Calculated properties

GaInK₂Br₄ (P2/m, monoclinic); r2SCAN+rVV10; K 3p orbital occupancy per atom: 6.0; occupied K 3p band center relative to the valence band maximum: -12.94 eV; In 5s orbital occupancy per atom: 1.9; occupied In 5s band center relative to the valence band maximum: -2.16 eV; In 5p orbital occupancy per atom: 0.8; Ga 4s orbital occupancy per atom: 2.0
Cd₂EuP₂ (P3̄m1, trigonal); r2SCAN+U; site-averaged Eu spin moment (incl. induced contributions): 6.99 μ_B
Mg2Pd3Pt3 (Pmmm); DFT (r2SCAN); average Bader charge of Mg: 1.65 e; average Bader charge of Pd: -0.37 e; average Bader charge of Pt: -0.73 e
OsPbTl₂O₆ (R3̄, rhombohedral); DFT (r2SCAN); NN Os–O separation: 1.86 Å; NN Pb–O separation: 2.52 Å; NN Tl–O separation: 2.63 Å
Cu₂EuNaF₈ (I422, tetragonal); r2SCAN+U; net spin moment: 0.67 μ_B/atom
VSb₃P₆O₂₄ (P1, triclinic); r2SCAN+U; electric field gradient V_zz at V: 7.94 ×10²¹ V/m²; (V_xx − V_yy)/V_zz at the V site: 0.48; modulus of the vanadium nuclear quadrupole coupling e²Qq/h: 9.98 MHz; highest V NQR frequency: 2.09 MHz
LaSb3S6 (P21/m); r2SCAN+rVV10; NN Sb–S separation: 2.45 Å; NN La–S separation: 2.92 Å
Zn₂PbCaF₈ (I4̄, tetragonal); DFT (r2SCAN); m_e*: 1.70 m_e
BiIrSc₄ (P2₁/m, monoclinic), iridium-193 Mössbauer spectra; DFT (r2SCAN); Ir IS vs. Ir metal: 2.39 mm/s
HgIr(PO4)2 (C2/m); DFT (r2SCAN); atomic volume: 13.0 Å3/atom
ZnAs (P-1); DFT (r2SCAN); density of electronic states at ε_F: 0.042 per eV per atom
Cu₃Pt₂Y (P6/mmm, hexagonal); DFT (r2SCAN); electric field gradient V_zz at Y: 15.0 ×10²¹ V/m²; (V_xx − V_yy)/V_zz at the Y site: 0.00; electric field gradient V_zz at Cu: 5.19 ×10²¹ V/m²; (V_xx − V_yy)/V_zz at the Cu site: 0.35; modulus of the copper nuclear quadrupole coupling e²Qq/h: 27.6 MHz; highest Cu NQR frequency: 14.1 MHz